Task: estimate the r2SCAN+rVV10 result for I4/mcm Zr2Ni(110) on P63/mmc MoSe2(0001) (remark: this method failed a lab check: work of separation).
Answer: W_sep 1.52 J m⁻²

Q: What does r2SCAN+rVV10 give for F-43m CuBr(110) on Fd-3m Si(100), fit 4?
A: The W_sep is 1.04 J m⁻², the minimum interfacial distance is 2.20 angstrom and the interfacial dipole shift is -0.0513 eV.

Task: estimate the r2SCAN+rVV10 result for the body-centered cubic Li(100)/tetragonal Nb₅Se₄(110) interface.
Answer: W_sep 1.18 J m⁻², minimum interfacial distance 2.55 angstrom and contact potential difference (CPD) -0.739 eV

Q: What does r2SCAN+rVV10 give for the tetragonal Hf₃Ge₂(110)/cubic NaBr(110) interface (remark: this method failed a lab check: work of separation)?
A: The W_sep is 0.910 J m⁻².

Q: What does r2SCAN+rVV10 give for the α-Al(110)/trigonal Mg₃Nb₆O₁₁(101̄0) interface (remark: this method failed a lab check: work of separation)?
A: The W_sep is 1.69 J m⁻².

Task: estimate the r2SCAN+rVV10 result for the hexagonal NiSb(101̄1)/tetragonal AgLaOS(102) interface (remark: this method failed a lab check: work of separation).
Answer: W_sep 1.54 J m⁻²

Q: What does r2SCAN+rVV10 give for a film of Au(111) on Nb₂O₅(110) (remark: this method failed a lab check: a work of adhesion's change between two substrates)?
A: The W_sep is 0.680 J m⁻², the metal–substrate work of adhesion Wa (not exceeding 2σ_metal) is 0.682 J m⁻² and the Young–Dupré contact angle is 116 degrees.

Task: estimate the r2SCAN+rVV10 result for the monoclinic MoO₂(101̄)/orthorhombic CuTe(001) interface.
Answer: W_sep 0.302 J m⁻², minimum interfacial distance 3.15 angstrom and contact potential difference (CPD) 0.0494 eV